Si$_{2}$H$_{6}$(ads) on F-precovered Mo(110) with an F areal density of 10.7 × 10^14 cm⁻², slab area 1.12 × 10⁻¹⁴ cm² per cell / r2SCAN+rVV10//rev-vdW-DF2 (remark: the same calculation in rev-vdW-DF2 missed its lab check on clean surfaces; the layer rearranges into a higher form than its reference, and a lower one may exist; an adsorbed state may be short-lived; it may split as it lands; the layer has a lower arrangement that the search missed) / adsorption energy (negative if bound): -0.71 eV
adsorbed CF$_{3}$COOH on 4H-SiC(0001):OH with every surface Si site bearing one OH, adsorbed without dissociation, 1.02/nm² / ωB97M-V//r2SCAN+rVV10 (remark: not checked against measurements; an idealized termination) / adsorption energy (negative if bound): -0.67 eV
AlCl adsorbed on (110)-oriented, Al/Ni-terminated NiAl after prior adsorption of 10.7 O atoms per nm², slab area 0.94 × 10⁻¹⁴ cm² per cell / RPBE//rev-vdW-DF2 (remark: the same calculation in rev-vdW-DF2 missed its lab check on clean surfaces) / adsorption energy (negative if bound): -3.36 eV / change in adsorption energy from the clean surface (positive if weaker): -1.35 eV
Te(SiMe3)2 adsorbed on hydroxylated α-Al2O3(0001), with 15.3 bridging OH per nm², coverage 0.73 per nm², intact / RPBE-D3//r2SCAN+rVV10 (remark: not checked against measurements) / adsorption energy (negative if bound): -1.00 eV
N(CH3)3 adsorbed on Al-terminated θ-CuAl2(001) / r2SCAN+rVV10//rev-vdW-DF2 (remark: the same calculation in rev-vdW-DF2 missed its lab check) / adsorption energy (negative if bound): -1.06 eV / formation energy (against CH4(g), NH3(g) and H2(g)): 1.90 eV
H$_{2}$S adsorption on fluorinated monoclinic HfO$_{2}$(001), bridging F coverage 7.6 nm⁻², adsorbed without dissociation, 0.95/nm² / r2SCAN+rVV10 (remark: not checked against measurements; one of several forms of this termination; the surface is metastable, as it has a lower form) / adsorption energy (negative if bound): -0.93 eV
adsorbed HCHO on Si-terminated C54-TiSi$_{2}$(111) / RPBE//rev-vdW-DF2 (remark: the same calculation in rev-vdW-DF2 missed its lab check) / adsorption energy (negative if bound): -0.81 eV / formation energy (against CH4(g), H2O(g) and H2(g)): 1.56 eV
HfBr$_{4}$ on clean α-MoO$_{3}$(010), adsorbed without dissociation, 0.77/nm² / RPBE-D3//r2SCAN+rVV10 (remark: not checked against measurements) / adsorption energy (negative if bound): -0.40 eV
SiH$_{4}$ on the fully Ge–H terminated Ge(111) surface, adsorbed without dissociation, 0.80/nm² / r2SCAN+rVV10 (remark: not checked against measurements) / adsorption energy (negative if bound): -0.13 eV
CoCp2 adsorbed on α-quartz SiO2(0001) with 9.7 geminal silanols per nm², adsorbed without dissociation, 0.70/nm² / RPBE-D3//r2SCAN+rVV10 (remark: the same calculation in r2SCAN+rVV10 missed its lab check) / adsorption energy (negative if bound): -0.41 eV
CH$_{3}$C(CH$_{2}$)OH* on Rh(211) / r2SCAN+rVV10//rev-vdW-DF2 (remark: the same calculation in rev-vdW-DF2 missed its lab check; the slab's lower magnetic state isn't used) / adsorption energy (negative if bound): -2.09 eV / formation energy (against CH4(g), H2O(g) and H2(g)): 1.64 eV
NH-precovered Ir(111) (3.9 NH per nm²) with adsorbed IrF$_{6}$, slab area 1.03 × 10⁻¹⁴ cm² per cell / rev-vdW-DF2 (remark: this method missed its lab check on clean surfaces; the layer has a lower arrangement that the search missed; the search may have missed a lower arrangement of the layer) / adsorption energy (negative if bound): -3.02 eV / change in adsorption energy from the clean surface (positive if weaker): -0.68 eV
Zr(OEt)4 adsorbed on bare Cu(111), coverage 0.67 per nm², intact / vdW-DF2 (remark: the same calculation in r2SCAN+rVV10 missed its lab check; counts from the monomer, though the vapour can be largely dimers) / adsorption energy (negative if bound): -0.78 eV
MoBr$_{3}$ on the Mo/Si-terminated (110) surface of tetragonal MoSi$_{2}$ / RPBE//rev-vdW-DF2 (remark: the same calculation in rev-vdW-DF2 missed its lab check) / adsorption energy (negative if bound): -3.36 eV / formation energy (against Mo(s), HBr(g) and H2(g)): -3.01 eV
clean Cu$_{2}$O(111) with adsorbed TiCl$_{4}$, adsorbed without dissociation, 0.81/nm² / RPBE-D3//r2SCAN+rVV10 (remark: not checked against measurements; distant slab atoms move, so it may depend on the cell's size; the surface is metastable, as it has a lower form) / adsorption energy (negative if bound): -2.66 eV
1,2,4-triazole adsorbed on β-Si3N4(0001) with 6.0 NH2 and 6.0 NH per nm², adsorbed without dissociation, 0.67/nm² / HSE06-D3//r2SCAN+rVV10 (remark: not checked against measurements) / adsorption energy (negative if bound): -0.73 eV